First-principles data

Within r2SCAN+rVV10, a full inhibitor layer of butanethiol (bound by BuSH + OH* → C4H9S* + H2O) on non-crystalline RuO₂ skin on Ru(0001) carrying 3.8 OH groups per nm² (native oxide of ruthenium, modelled) (1.57 nm² supercell, coverage of 3.8 molecules/nm²) (remark: its electronic state is in doubt; one patch of a glass that a learned potential made; sensitive to the site) is found to have a ⟨d(S–Ru)⟩ for bonds to the surface of 2.36 Å, an average total Bader charge of the largest chemisorbed fragment of a molecule of -0.12 e and a difference in cell dipole moment, inhibited minus uninhibited surface (positive if its positive end points outward) of 1.25 e Å.